{"compound": "Nb19Ge5", "space_group": "Pmmm", "method": "DFT (r2SCAN)", "crystallographic density Dx [g cm⁻³]": 8.54, "energy above the lowest-energy combination of other phases [meV atom⁻¹]": 30, "atomization energy per atom [eV per atom]": 6.19, "DOS at EF [per eV per atom]": 1.12}
{"compound": "NdTeCl", "space_group": "P4/nmm", "method": "hybrid DFT (HSE06)", "crystallographic density Dx [g cm⁻³]": 6.25, "energy above the lowest-energy combination of other phases [meV atom⁻¹]": 10}
{"compound": "PaAu2Sn", "space_group": "I4/mmm", "method": "DFT (r2SCAN)", "crystallographic density Dx [g cm⁻³]": 14.05, "energy above the lowest-energy combination of other phases [meV atom⁻¹]": 16, "atomization energy per atom [eV per atom]": 4.55, "DOS at EF [per eV per atom]": 0.79}
{"compound": "NaBa4Al2B8O18Cl3", "space_group": "P42nm", "method": "DFT (r2SCAN)", "crystallographic density Dx [g cm⁻³]": 3.66, "energy above the lowest-energy combination of other phases [meV atom⁻¹]": -14, "atomization energy per atom [eV per atom]": 6.28}
{"compound": "CsTa2RuTe2Se", "space_group": "P21/m", "method": "vdW-DF3-opt2", "crystallographic density Dx [g cm⁻³]": 7.89, "energy above the lowest-energy combination of other phases [meV atom⁻¹]": 34, "DOS at EF [per eV per atom]": 0.25}
{"compound": "YInN2", "space_group": "P3m1", "method": "DFT (r2SCAN)", "crystallographic density Dx [g cm⁻³]": 6.27, "energy above the lowest-energy combination of other phases [meV atom⁻¹]": 103, "atomization energy per atom [eV per atom]": 4.95}
{"compound": "Sc2GaSi", "space_group": "P21/m", "method": "DFT (r2SCAN)", "crystallographic density Dx [g cm⁻³]": 4.10, "energy above the lowest-energy combination of other phases [meV atom⁻¹]": -12, "atomization energy per atom [eV per atom]": 4.68, "DOS at EF [per eV per atom]": 0.61}
{"compound": "ZnSe", "space_group": "Amm2", "method": "r2SCAN+rVV10", "crystallographic density Dx [g cm⁻³]": 5.12, "energy above the lowest-energy combination of other phases [meV atom⁻¹]": 44, "atomization energy per atom [eV per atom]": 2.98, "measured": "ZnSe (phase not stated): density 5.28 g/cm³ (4 K); ZnSe (zincblende, F-43m): cohesive energy 2.7 eV per atom"}
{"compound": "(O2)SbF6", "space_group": "C2/m", "method": "r2SCAN+rVV10", "crystallographic density Dx [g cm⁻³]": 3.26, "energy above the lowest-energy combination of other phases [meV atom⁻¹]": 42, "atomization energy per atom [eV per atom]": 3.25}
{"compound": "BaRu2O8", "space_group": "Fddd", "method": "DFT (r2SCAN)", "crystallographic density Dx [g cm⁻³]": 4.47, "energy above the lowest-energy combination of other phases [meV atom⁻¹]": 52, "atomization energy per atom [eV per atom]": 4.71}
{"compound": "CaNi3O7", "space_group": "R-3", "method": "r2SCAN+U", "crystallographic density Dx [g cm⁻³]": 4.42, "energy above the lowest-energy combination of other phases [meV atom⁻¹]": 88}
{"compound": "MgAg2Sb", "space_group": "I4/mmm", "method": "DFT (r2SCAN)", "crystallographic density Dx [g cm⁻³]": 7.51, "energy above the lowest-energy combination of other phases [meV atom⁻¹]": 138, "atomization energy per atom [eV per atom]": 2.58, "DOS at EF [per eV per atom]": 0.26}
{"compound": "Pb2CuGaO4", "space_group": "P21/c", "method": "r2SCAN+U", "crystallographic density Dx [g cm⁻³]": 8.21, "energy above the lowest-energy combination of other phases [meV atom⁻¹]": 75}
{"compound": "WC-type MoN", "space_group": "P-6m2", "method": "DFT (r2SCAN)", "crystallographic density Dx [g cm⁻³]": 9.06, "atomization energy per atom [eV per atom]": 5.62, "DOS at EF [per eV per atom]": 0.53, "measured": "MoN (hexagonal): density 9.2 g/cm³ (298 K)"}
{"compound": "SrPb2Sn2", "space_group": "Cmcm", "method": "DFT (r2SCAN)", "crystallographic density Dx [g cm⁻³]": 8.02, "energy above the lowest-energy combination of other phases [meV atom⁻¹]": 26, "atomization energy per atom [eV per atom]": 3.13, "DOS at EF [per eV per atom]": 0.48}
{"compound": "Bi2GaAsTe6", "space_group": "R3", "method": "r2SCAN+rVV10", "crystallographic density Dx [g cm⁻³]": 6.52, "energy above the lowest-energy combination of other phases [meV atom⁻¹]": 20, "atomization energy per atom [eV per atom]": 2.84}